Crystal	Symmetry	Theory	Result
K2CuCrS4	Fddd	r2SCAN+rVV10	electric field gradient Vzz at S -5.29 ×10²¹ V/m²; EFG asymmetry (S) 0.22; abs(CQ) for S 8.87 MHz; highest pure quadrupole resonance frequency of sulfur 4.47 MHz
orthorhombic ordered LaGe1.5Si0.5	Pmm2, orthorhombic	r2SCAN	electric field gradient Vzz at Si -3.03 ×10²¹ V/m²; EFG asymmetry (Si) 0.77